DFT results

Compound; System; Method; Remark; Result
reaction B(SiH3)Cl2(g) + e⁻ → BCl2⁻(g) + SiH3(g); -; CCSD(T)//ωB97X-D3(BJ); not checked against measurements; thermodynamic threshold energy at 0 K 2.23 eV
6-fold site of α-AlF3(01-12); reaction Al* + 3 F* → Al vacancy + AlF3(g) at a top Al atom (originally bonded to 6 F), periodic surface cell, 1.92 nm² in area; ωB97M-V//r2SCAN+rVV10; not checked against measurements; energy required for desorption of the etch product 5.52 eV
Mo2N(001) slab (β phase, Mo/N termination) with (CH3)3CNH2 adsorbed; -; detailed balance with unit sticking on optB88-vdW//rev-vdW-DF2; the same calculation in rev-vdW-DF2 missed its lab check on binding energies; "log₁₀ of the desorption rate coefficient in s⁻¹ at 200 °C 0.2; log₁₀ of the desorption rate coefficient in s⁻¹ at 300 °C 3.2; log₁₀ of the desorption rate coefficient in s⁻¹ at 400 °C 5.2"
Al at the Mo/TiN coincidence phase boundary, (110) plane of Mo against the Ti-terminated (111) plane of TiN; one solute atom per 0.98 nm², with TiN strained 0.2% and -2.7% to fit a 14:13 surface-cell match at 0.8° rotation; r2SCAN; "this method missed its lab check; an idealized interface, with no sites tried inside the TiN"; "ΔW_sep per solute atom (Rice-Wang), solute on the Mo fracture surface, negative for embrittlement -0.64 eV; W_sep(segregated) − W_sep(clean), solute on the Mo free surface -0.10 J/m²"